Simulation summary

| Crystal | Symmetry | Functional | Elastic stiffness constant C$_{44}$ [GPa] | Elastic stiffness constant C$_{55}$ [GPa] | Elastic stiffness constant C$_{66}$ [GPa] | Elastic stiffness constant C$_{15}$ [GPa] | Elastic stiffness constant C$_{25}$ [GPa] | Elastic stiffness constant C$_{35}$ [GPa] |
|---|---|---|---|---|---|---|---|---|
| AlCs$_6$Sb$_3$ | #11 | r2SCAN+rVV10 | 9.1 | 11.6 | 7.2 | -2.1 | 0.9 | 0.2 |